DFT results

crystal & case & functional & remark & result \\
\hline
bcc Mo symmetric tilt Σ9 (114)/[1-10] GB with Sb solute & areal solute density 1/0.84 nm⁻² & DFT-r2SCAN & only its sign was checked against measurements & Rice-Wang strengthening energy per solute atom (positive = strengthening, negative = embrittling), solute in its most stable site on either fracture surface -2.50 eV; change in work of separation per unit area (solute at its most stable site on either fracture surface) -0.48 J m⁻² \\
interfacial H at coincident Cu(111)/Mo(110) & A = 1.11 nm² per solute, coincidence lattice of 10:8 surface meshes, azimuthal rotation 5.3°, Mo strained by 0.3% and -1.7% & DFT-r2SCAN & this method missed its lab check; an idealized interface, with no sites tried inside the Mo; the conductor would break within itself first & Rice-Wang strengthening energy per solute atom (positive = strengthening, negative = embrittling), solute remaining on the Cu surface -0.35 eV; change in ideal work of separation per area, solute remaining on the Cu surface -0.05 J m⁻² \\
Pd at the coincidence interface of Ru(0001) with bcc Ta(110) & A = 0.76 nm² per solute, coincidence lattice of 6:5 surface meshes, azimuthal rotation 19.5°, Ta strained by 0.2% and -1.8% & DFT-r2SCAN & this method missed its lab check; an idealized interface, with no sites tried inside the Ta; the conductor would break within itself first & Rice-Wang strengthening energy per solute atom (positive = strengthening, negative = embrittling), solute remaining on the Ru surface -0.39 eV; change in ideal work of separation per area, solute remaining on the Ru surface -0.08 J m⁻² \\
chromium at the coincidence-lattice interface of molybdenum (110) with the (0001) face of β-phase Si$_{3}$N$_{4}$ & area per solute 1.05 nm², supercell with 15:2 surface cells, rotation angle 19.5°, in-plane strains in Si$_{3}$N$_{4}$ of 3.6% and 1.5% & DFT-r2SCAN & this method missed its lab check; an idealized interface, with no sites tried inside the Si3N4; the fracture surfaces are metastable; the parted face has a broken bond, near which the guest sits; includes a transfer of charge that parted faces wouldn't have & change in Griffith work of interfacial separation per solute atom (Rice-Wang, negative if embrittling), solute on the Si$_{3}$N$_{4}$ fracture surface -1.87 eV; change in work of separation per unit area, solute on the Si$_{3}$N$_{4}$ fracture surface -0.28 J m⁻² \\
Ru substituting for Co at the coincidence interface of Si-terminated CoSi2(111) with Ru(0001) & A = 0.86 nm² per solute, coincidence lattice of 7:13 surface meshes, azimuthal rotation 5.2°, Ru strained by 2% and 2% & DFT-PBEsol & the same calculation in r2SCAN missed its lab check; an idealized interface, with no sites tried inside the Ru; the conductor would break within itself first & Rice-Wang strengthening energy per solute atom (positive = strengthening, negative = embrittling), solute remaining on the Ru surface 3.55 eV \\
H at the Cu(111)/TaN(0001) coincidence interface with N-terminated WC-type TaN & area per solute 0.66 nm², supercell with 4:3 surface cells, rotation angle 30°, in-plane strains in TaN of -0.6% and -0.6% & RPBE & the same calculation in r2SCAN missed its lab check; an idealized interface, with no sites tried inside the TaN; the fracture surfaces are metastable & Rice-Wang strengthening energy per solute atom (positive = strengthening, negative = embrittling), solute remaining on the Cu surface -0.06 eV \\
Au at the Mo/TiN coincidence phase boundary, (110) plane of Mo against the N-terminated (111) plane of TiN & area per solute 0.98 nm², supercell with 14:13 surface cells, rotation angle 0.8°, in-plane strains in TiN of 0.2% and -2.7% & RPBE & the same calculation in r2SCAN missed its lab check; an idealized interface, with no sites tried inside the TiN; the fracture surfaces are metastable & Rice-Wang strengthening energy per solute atom (positive = strengthening, negative = embrittling), solute remaining on the Mo surface -1.64 eV \\
Co-segregated Cu(111)/wz-AlN(0001) coincidence interface, Al-terminated & area per solute 0.72 nm², supercell with 13:9 surface cells, rotation angle 13.9°, in-plane strains in AlN of -2.2% and -2.2% & DFT-r2SCAN & this method missed its lab check; an idealized interface, with no sites tried inside the AlN; the host has moments that may be an artifact; the conductor would break within itself first; includes a transfer of charge that parted faces wouldn't have & change in Griffith work of interfacial separation per solute atom (Rice-Wang, negative if embrittling), solute on the AlN fracture surface 0.53 eV; change in work of separation per unit area, solute on the AlN fracture surface 0.12 J m⁻² \\